compound, symmetry, case, method, result
Sr4AuHg3, Pmm2, -, r2SCAN meta-GGA, mean atomic volume 32.5 Å^3/atom
In3RbNa2BiAs, P3m1, -, DFT (PBEsol), formation energy -0.13 eV atom⁻¹
Ge3Si3N8, R3, "+1.5% biaxial strain in the (0001) plane, other dimensions held", DD-r2SCANH, computed lowest direct band-gap energy E_dir 4.828 eV
Al4Si2SeS, I-42m, -, DFT (PBEsol), mean atomic volume 22.4 Å^3/atom
PtNi7, P-6m2, -, PBEsol+DMFT, largest lasting magnetic moment of any d shell in the paramagnetic regime 0.433 μ_B; largest unscreened (instantaneous) d-shell local moment 1.049 μ_B; quasiparticle mass enhancement factor m*/mb 2.240
PbSiO3, Pmmn, -, HSE06 hybrid DFT, effective mass of electrons 0.45 m₀
C4H9N, P21/c, -, MVS, computed energy gap 4.77 eV
YNaPb2S4, P2/m, -, PET-MAD-S 1.6 (machine-learned potential), formation energy -1.39 eV atom⁻¹
CaNbVO6, Cm, +1.5% shear strain between [010] and [100], HSE06 hybrid DFT, computed lowest direct band-gap energy E_dir 4.076 eV; median photon energy of the optical transitions 8.126 eV
Zr3Ru3Si2Ge, P-62m, P-62m order with 42% unlike pairs, r2SCAN meta-GGA, ρ_calc 8.109 g cm⁻³; nearest-neighbor distance averaged over all atoms 2.582 Å; lattice constant a 6.734 Å; c-axis lattice parameter 7.359 Å
HfSnPtS6, P3m1, -, DFT-LDA, computed lowest direct band-gap energy E_dir 1.302 eV
La5Sb4As, Immm, -, SevenNet-0 (machine-learned potential), arithmetic mean of the Voigt and Reuss shear moduli 21.46 GPa; Young's modulus E in the Hill approximation 56.43 GPa; Hill-averaged Poisson ratio 0.315; polycrystalline longitudinal sound velocity 3.596 km s⁻¹; transverse wave speed cT in a polycrystalline solid 1.869 km s⁻¹; Debye temperature from elastic wave velocities 192.3 K
Li2HgBr4, Ama2, -, r2SCAN+SOC, energy relative to the ordered I-42m structure 12.97 meV per atom
RbLiZnTe2, I-4m2, on the lattice of KLiZnTe2, HSE06 hybrid DFT, computed lowest direct band-gap energy E_dir 2.608 eV; harmonic average of the effective mass of holes over crystal directions 0.717 m₀
AuCuO, P21/m, +0.5% biaxial strain in the (100) plane, HSE06 hybrid DFT, computed energy gap 1.50 eV
V2RhNi8, C2/m, -, r2SCAN meta-GGA, lattice constant a 12.80 Å; b 3.525 Å; c-axis lattice parameter 5.603 Å; ρ_calc 9.188 g cm⁻³; nearest-neighbor distance averaged over all atoms 2.459 Å; conventional unit-cell parameter β 105.3 °
Cs6O2ClBr, Cmmm, -, DD-PBE0, computed energy gap 2.86 eV
Ag3Au3In2, C2, +1% biaxial strain in the (001) plane, MACE-MPA-0 (machine-learned potential), mean atomic volume 19.1 Å^3/atom
CsNa2P, Pmmn, -, DFT (PBEsol), transverse wave speed cT in a polycrystalline solid 1.734 km s⁻¹; Debye temperature from elastic wave velocities 183.1 K
BePbN2, I-42d, -, HSE03, computed energy gap 1.01 eV
MgCdS2, P4/mmm, at 6 GPa, rMGGAC, computed energy gap 1.47 eV
BeCd2SSe2, Imm2, -, PET-OMAD-S (machine-learned potential), compression modulus 62 GPa
pyrite-type manganese ditelluride, -, -, DFT-LDA, computed energy gap 0.00 eV
HfTi3Bi2P2, P3m1, -, DFT (PBEsol), formation energy -0.85 eV atom⁻¹